Calculated properties

Si–N bond-breaking step in the wet etching of SiCN (modeled by the Si(CH3)2(NH2)-NHSiH3 cluster) by aqueous HO2⁻ with retention of the etchant's O–O bond, associative pathway, 3 additional explicit waters, etchant concentration 1 mol/L by r²SCAN-D4/SMD//B3LYP-D4 (remark: this method missed its lab check) => Gibbs energy of the reactant complex relative to the separated reactants (25 °C) 6.6 kJ/mol, Gibbs energy of the first transition state relative to the separated reactants (Si-O forms, 25 °C) 61.2 kJ/mol, Gibbs energy of the intermediate relative to the separated reactants (adduct, 25 °C) 48.1 kJ/mol, Gibbs energy of the second transition state relative to the separated reactants (Si-N breaks and H transfer, 25 °C) 66.0 kJ/mol, Gibbs energy of the product complex relative to the separated reactants (25 °C) -8.9 kJ/mol
aq. HO2⁻ oxidation of Si(GeH3)(OH)2-GeH3 (Si-Ge bond, cluster model for SiGe), multi-step oxidation in 1 M etchant, no added explicit water molecules by r²SCAN-D4/SMD//B3LYP-D4 (remark: this method missed its lab check; with so few waters the separated reactants lie too high, so the etchant seems too reactive) => Gibbs energy of the reactant complex relative to the separated reactants (25 °C) -41.7 kJ/mol, Gibbs energy of the first transition state relative to the separated reactants (Si-O forms and H transfer, 25 °C) -5.0 kJ/mol, Gibbs energy of the intermediate relative to the separated reactants (adduct, 25 °C) -55.7 kJ/mol, Gibbs energy of the second transition state relative to the separated reactants (Ge-O forms, Si-Ge breaks, O-O breaks and H transfer, 25 °C) -61.8 kJ/mol, Gibbs energy of the product complex relative to the separated reactants (25 °C) -498.7 kJ/mol
Si-O hydrolysis step in acidic wet etching of SiO2 (modeled by the SiF3-OSiH3 cluster) with aqueous H3O⁺, associative pathway, 6 additional explicit waters, etchant concentration 1 mol/L by LC-ωPBE-D3(BJ)/SMD//B3LYP-D4 (remark: this method missed its lab check; probably too high, as the hydronium must stay beside the bond) => Gibbs energy of the reactant complex relative to the separated reactants (25 °C) 31.2 kJ/mol, Gibbs energy of the first transition state relative to the separated reactants (Si-O forms, 25 °C) 38.0 kJ/mol, Gibbs energy of the first intermediate relative to the separated reactants (adduct, 25 °C) 24.2 kJ/mol, Gibbs energy of the second intermediate relative to the separated reactants (adduct, 25 °C) 21.3 kJ/mol, Gibbs energy of the third transition state relative to the separated reactants (H transfer, 25 °C) 37.1 kJ/mol, Gibbs energy of the third intermediate relative to the separated reactants (adduct, 25 °C) 38.2 kJ/mol
the aqueous oxidation of the Ge-H bond of Ge(GeH3)3-H (a cluster model of germanium) by H2SO5, 3 further explicit waters, etchant at 1 mol/L, its parts already together, one-step oxidation by ωB97M-V/SMD//B3LYP-D4 (remark: this method missed its lab check) => Gibbs energy of the reactant complex relative to the separated reactants (25 °C) 26.7 kJ/mol, Gibbs energy of the product complex relative to the separated reactants (25 °C) -368.4 kJ/mol
aqueous cleavage of the Si-O bond of Si(OH)2F-OH by HF2⁻ with NH4⁺, explicit solvation by 3 extra waters, 1 molar etchant in preassociated form, associative channel by r²SCAN-D4/SMD//B3LYP-D4 (remark: this method missed its lab check) => Gibbs energy of the reactant complex relative to the separated reactants (25 °C) -5.6 kJ/mol, Gibbs energy of the first transition state relative to the separated reactants (Si-F forms and H transfer, 25 °C) 24.7 kJ/mol, Gibbs energy of the first intermediate relative to the separated reactants (adduct, 25 °C) 2.8 kJ/mol, Gibbs energy of the second intermediate relative to the separated reactants (adduct, 25 °C) 12.3 kJ/mol, Gibbs energy of the third transition state relative to the separated reactants (Si-O breaks, 25 °C) 22.5 kJ/mol, Gibbs energy of the product complex relative to the separated reactants (25 °C) -14.4 kJ/mol
Si-H bond of Si(SiH3)(OH)2-H, a cluster model of Si, cleaved in water by HF with H3O⁺, explicit solvation by 3 extra waters, 1 molar etchant in preassociated form, associative channel by PBE0-D3(BJ)/SMD//B3LYP-D4 (remark: this method missed its lab check) => Gibbs energy of the reactant complex relative to the separated reactants (25 °C) 16.3 kJ/mol, Gibbs energy of the first transition state relative to the separated reactants (Si-F forms and 3 H transfers, 25 °C) 51.7 kJ/mol, Gibbs energy of the intermediate relative to the separated reactants (adduct, 25 °C) 12.1 kJ/mol, Gibbs energy of the second transition state relative to the separated reactants (Si-H breaks and 2 H transfers, 25 °C) 62.2 kJ/mol, Gibbs energy of the product complex relative to the separated reactants (25 °C) -79.9 kJ/mol
aqueous reaction of the OH⁻ ion with Hf(OSiH3)2(OH)–OSiH3 (a molecular model of hafnium silicate) to cleave the Hf–O linkage, microsolvated by 3 additional H2O, c(etchant) = 1 mol/L, bond hydrolysis by r²SCAN-D4/SMD//B3LYP-D4 (remark: this method missed its lab check; includes the metal's uptake of water; the metal may hold too few waters; forms with a further bridge, which can be much lower, were left out) => Gibbs energy of the reactant complex relative to the separated reactants (25 °C) -83.4 kJ/mol, Gibbs energy of the transition state relative to the separated reactants (Hf-O breaks, 25 °C) -24.6 kJ/mol, Gibbs energy of the product complex relative to the separated reactants (25 °C) -57.7 kJ/mol
aqueous cleavage of the Ti-N bond of Ti(OH)3-NHTi(OH)3 (a cluster model of the oxidised surface of a nitride of Ti) by HF2⁻ with NH4⁺, 3 additional explicit water molecules, 1 M preassociated etchant, incoming ligand binds to the metal first by r²SCAN-D4/SMD//B3LYP-D4 (remark: this method missed its lab check; includes the metal's uptake of water; the metal may hold too few waters; forms with a further bridge, which can be much lower, were left out) => Gibbs energy of the reactant complex relative to the separated reactants (25 °C) -30.7 kJ/mol, Gibbs energy of the first transition state relative to the separated reactants (Ti-F forms, 25 °C) -19.5 kJ/mol, Gibbs energy of the first intermediate relative to the separated reactants (with the bond whole and a new group other than water on the metal, 25 °C) -70.1 kJ/mol, Gibbs energy of the second transition state relative to the separated reactants (Ti-F forms, 25 °C) -46.9 kJ/mol, Gibbs energy of the second intermediate relative to the separated reactants (with the bond whole and a new group other than water on the metal, 25 °C) -86.7 kJ/mol, Gibbs energy of the product complex relative to the separated reactants (25 °C) -148.6 kJ/mol
the aqueous cleavage of the Si-Ge bond of Si(GeH3)(OH)F-GeH3 (a cluster model of SiGe) by OH⁻, 3 further explicit waters, etchant at 1 mol/L, associative path by LC-ωPBE-D3(BJ)/SMD//B3LYP-D4 (remark: this method missed its lab check) => Gibbs energy of the reactant complex relative to the separated reactants (25 °C) -14.7 kJ/mol, Gibbs energy of the first transition state relative to the separated reactants (Si-O forms and 2 H transfers, 25 °C) 27.1 kJ/mol, Gibbs energy of the first intermediate relative to the separated reactants (adduct, 25 °C) -20.3 kJ/mol, Gibbs energy of the second transition state relative to the separated reactants (Si-Ge breaks, 25 °C) 1.0 kJ/mol, Gibbs energy of the second intermediate relative to the separated reactants (with the bond broken and a new group on the center, 25 °C) -23.6 kJ/mol, Gibbs energy of the third transition state relative to the separated reactants (H transfer, 25 °C) -22.8 kJ/mol
the aqueous cleavage of the Ge-O bond of Ge(GeH3)2(OH)-OGeH3 (a cluster model of germanium's native oxide) by HF2⁻, 3 further explicit waters, etchant at 1 mol/L, associative path by LC-ωPBE-D3(BJ)/SMD//B3LYP-D4 (remark: this method missed its lab check) => Gibbs energy of the reactant complex relative to the separated reactants (25 °C) 21.5 kJ/mol, Gibbs energy of the first transition state relative to the separated reactants (Ge-F forms and H transfer, 25 °C) 45.0 kJ/mol, Gibbs energy of the intermediate relative to the separated reactants (adduct, 25 °C) 36.4 kJ/mol, Gibbs energy of the product complex relative to the separated reactants (25 °C) 30.3 kJ/mol
the aqueous cleavage of the Si-O bond of Si(CH3)(OH)2-OSi(OH)3 (a cluster model of a low-k organosilicate) by HF with HCl, 3 further explicit waters, etchant at 1 mol/L, its parts already together, associative path by ωB97M-V/SMD//B3LYP-D4 (remark: this method missed its lab check) => Gibbs energy of the reactant complex relative to the separated reactants (25 °C) 9.7 kJ/mol, Gibbs energy of the first transition state relative to the separated reactants (Si-F forms and 2 H transfers, 25 °C) 42.3 kJ/mol, Gibbs energy of the first intermediate relative to the separated reactants (adduct, 25 °C) 31.2 kJ/mol, Gibbs energy of the second transition state relative to the separated reactants (H transfer, 25 °C) 40.6 kJ/mol, Gibbs energy of the second intermediate relative to the separated reactants (adduct, 25 °C) 34.9 kJ/mol, Gibbs energy of the product complex relative to the separated reactants (25 °C) -2.6 kJ/mol
Si–Sb bond breaking in the Sb-doped Si model cluster Si(OH)3–SbH2 by HF2⁻ in water, associative pathway, 3 additional explicit waters, etchant concentration 1 mol/L by ωB97M-V/SMD//B3LYP-D4 (remark: this method missed its lab check) => Gibbs energy of the reactant complex relative to the separated reactants (25 °C) 11.0 kJ/mol, Gibbs energy of the first transition state relative to the separated reactants (Si-F forms, 25 °C) 53.2 kJ/mol, Gibbs energy of the first intermediate relative to the separated reactants (adduct, 25 °C) 31.9 kJ/mol, Gibbs energy of the second intermediate relative to the separated reactants (with the bond broken and a new group on the center, 25 °C) -9.8 kJ/mol, Gibbs energy of the third transition state relative to the separated reactants (H transfer, 25 °C) 6.5 kJ/mol, Gibbs energy of the product complex relative to the separated reactants (25 °C) -85.7 kJ/mol